First-principles data

ilmenite NiTiO3 in R-3, (0001) surface, 13.8 Å film | PBE | ionization energy: 6.87 eV
cotunnite-type CaH₂ in No. 62 | HSE06 | calculated band gap: 4.07 eV
Al₆AsP₂Sb₃ in No. 8 | PBEsol | hole mass (harmonic mean over directions): 0.215 m_e | shear modulus (Hill average): 34.35 GPa | Young's modulus (Hill average): 87.43 GPa | highest zone-centre vibration of the computed cell: 405.6 cm⁻¹ | energy of mixing from Al2AsSb and Al2PSb in the R3m structure: -0.488 meV/atom
α-cristobalite GeO₂ | PBE (remark: doubtful: it includes the strain energy of another functional's geometry) | formation energy: -1.54 eV per atom; vs expt.: GeO2 (hexagonal, P3121): formation enthalpy -551 kJ/mol (298 K)